Computed values

Compound; Space group; Case; Theory; Remark; Result
Ir4Rh2Co2Al7Ga; R-3m; far pair; hybrid DFT (HSE06); doubtful; near-Fermi-level density of states (DOS, window half-width ≈ 0.4 eV) 0.264 states/eV per atom
KSb2Se4; P-1; neutral Se-on-Sb antisite (3-fold site), 28-atom cell; hybrid DFT (HSE06); -; "calculated largest gap near E_F 0.618 eV; calculated E_LUMO − E_HOMO 0.000 eV"
Ge2 La1 Ni1 Ru1; I-4m2; La_Ru⁰ center, simulation box of 25 atoms; hybrid DFT (HSE06); -; near-Fermi-level density of states (DOS, window half-width ≈ 0.4 eV) 0.327 states/eV per atom
La2Sc2Ge2N; I4/mmm; neutral La-on-Sc antisite, 35-atom cell; hybrid DFT (HSE06); -; near-Fermi-level density of states (DOS, window half-width ≈ 0.4 eV) 0.466 states/eV per atom